Calculated properties

| Crystal | Case | Theory | Remark | Calculated mean energy of the third-lowest majority-spin Mn d level in the gap (above the valence band edge) [eV] | Calculated bottom of the third-lowest majority-spin Mn d level in the gap (above the valence band edge) [eV] | Calculated top of the third-lowest majority-spin Mn d level in the gap (above the valence band edge) [eV] | Filling of the third-lowest majority-spin Mn d level in the gap [%] | Share on Mn of the third-lowest majority-spin Mn d level in the gap [%] |
|---|---|---|---|---|---|---|---|---|
| manganese-doped R3m InGaZnO4 with a dopant concentration of 1.4×10²¹ cm⁻³ (11.1% of the zinc sites) | host crystal with unmixed Ga and Zn layers at its undoped r2SCAN lattice constants, regularly spaced neutral dopants, without spin-orbit effects | LAK on r²SCAN geometries | not checked against measurements; the valence band edge is ill-defined | 1.70 | 1.66 | 1.72 | 100 | 71 |